monoclinic Ba1 O16 Pd8 (Pc) | r²SCAN | avg. Bader charge (Ba) 1.72 e | avg. Bader charge (Pd) 1.46 e | avg. Bader charge (O) -0.84 e
cubic Rh2 Si1 (Fm$\bar{3}$m) | r²SCAN | avg. Bader charge (Rh) -0.59 e | avg. Bader charge (Si) 1.18 e
orthorhombic As1 Rh1 S1 (Pca2$_{1}$) | r²SCAN | avg. Bader charge (Rh) 0.20 e | avg. Bader charge (As) 0.33 e | avg. Bader charge (S) -0.53 e
tetragonal Bi2 Pd1 Ru1 Zr2 (I$\bar{4}$2d) | r²SCAN | avg. Bader charge (Zr) 1.57 e | avg. Bader charge (Ru) -1.27 e | avg. Bader charge (Pd) -1.18 e | avg. Bader charge (Bi) -0.34 e